Computed values

With r2SCAN meta-GGA, we obtain for SnNa2MgSSe3 [Cm] a crystallographic density D_x of 3.300 g cm⁻³, a mean nearest-neighbour (NN) spacing of 2.552 Å, a length of lattice vector a of 8.182 Å, a lattice constant b of 8.294 Å, a unit-cell parameter c of 7.893 Å and a cell angle beta (conventional cell) of 120.6 degrees.
Calculations on BiLiSr [P63/mmc] with WC yield an average electron effective mass of 0.06 m₀.